Computed values

compound, space group, system, method, remark, result
Y2TaNbO8, "Pnc2, no. 30", under 12 GPa, DFT (r2SCAN), doubtful, hole effective mass (harmonic mean over directions) 3.712 mₑ
In4SiS4, Cc, +1% uniaxial strain along [010], hybrid DFT (HSE06), -, calculated lowest direct band-gap energy E_dir 1.014 eV
CdZn3Se2Te2, "Pmm2, no. 25", -, r2SCANh, -, calculated lowest direct band-gap energy E_dir 1.836 eV
μ-Nb6Co7, -, under 10 GPa, DFT (r2SCAN), -, calculated VBM–CBM gap 0.00 eV
MoNi7, "Fm-3m, no. 225", -, DFT (LDA), -, net spin moment 0.00 μ_B/atom
BaSrTl4Se4, "P2/m, no. 10", -, rVV10, -, bulk modulus 28 GPa
Mn2Ga2Si, P-3m1, -1% biaxial strain in the (0001) plane, DFT (r2SCAN), doubtful, V/N 14.3 Å³/atom
CuRhF6, "P-3, no. 147", -, DFT (r2SCAN), "doubtful: the run may have ended in a false, metastable or unconverged electronic or spin state", maximum spin magnetic moment on a single atom 0.945 μB; energy per atom referenced to the R-3 atomic arrangement 69.06 meV atom⁻¹